Simulation summary

Formula	Symmetry	System	Theory	Result	experiment
(001) tetragonal TiNiSi surface	P4/nmm, no. 129	18.6 Å film	MACE-MPA-0 (machine-learned potential)	surface energy per unit area 1.96 J m-2	-
tetragonal BaPd₂P₂	P4/mmm, no. 123	-	GGA-PBE	electronic density of states near the Fermi level (within about 0.4 eV) 0.342 states/eV per atom	-
orthorhombic AuBr	Fddd, no. 70	Te-for-Br substitution, under +2% of biaxial strain in the (110) plane, 1 in 16	PBE+D3(BJ)	M_tot per cell 1 μ_B; highest spin magnetic moment among all atomic sites 0.806 μ_B	-
(110) chalcopyrite AgGaS₂ surface	I-42d, no. 122	8.2 Å film	PBE0@PBE	calculated energy gap 3.48 eV	bulk AgGaS2 (chalcopyrite, I-42d): band gap 2.69 eV (300 K, direct)